Simulation summary

Compound  System  Method  Largest counter-aligned local moment, magnitude within its PAW sphere [μ_B]  Largest on-site moment in the PAW sphere, magnitude [μ_B]
single F atom on free-standing single-layer 1H-MoS2 with a monovacancy in the upper S plane  site reached from the underside  r2SCAN+rVV10  0.16  0.53